DFT results

Task: estimate the DFT (PBEsol) result for diffusion of the pair of substitutional As and a vacancy on Si sites along the (103)[010] symmetric tilt grain boundary in C11b MoSi2 (remark: not checked against measurements).
Answer: barrier height for diffusive migration along [010] 1.62 eV, barrier height for diffusive migration along [$\bar{3}$01] 2.15 eV, migration barrier along the easiest direction, referenced to bulk 0.71 eV and migration barrier in the easiest direction minus the bulk's, plus the segregation energy -0.64 eV